Computed values

2H-phase MoTe2 (P63/mmc) with 1% N-for-Te substitution (dopant concentration 2.6×10²⁰ cm⁻³), bulk layered structure, periodically repeated neutral impurities, r2SCAN+rVV10 lattice of the pure host, spin-orbit coupling not included | r2SCAN on r2SCAN+rVV10 geometries (remark: not checked against measurements; its carriers are neither clearly free nor bound) | shift on doping of the lowest level into which the conduction band edge splits (minority spin) 0.022 eV | spectral weight of the lowest level into which the conduction band edge splits (minority spin) 82 % | shift on doping of the second-lowest level into which the conduction band edge splits (minority spin) 0.145 eV | spectral weight of the second-lowest level into which the conduction band edge splits (minority spin) 10 %
2H-phase MoS2 (P63/mmc) with 2.08% Cl-for-S substitution (dopant concentration 7.7×10²⁰ cm⁻³), bulk layered, fixed cell of the undoped crystal (r2SCAN+rVV10), periodic neutral dopants, mirror-only m site, SOC excluded | HSE06 on r2SCAN+rVV10 geometries (remark: not checked against measurements; another form is close in energy, and other methods may prefer it) | shift on doping of the lowest level into which the conduction band edge splits (majority spin) -0.029 eV | spectral weight of the lowest level into which the conduction band edge splits (majority spin) 79 % | shift on doping of the second-lowest level into which the conduction band edge splits (majority spin) 0.253 eV | spectral weight of the second-lowest level into which the conduction band edge splits (majority spin) 9 %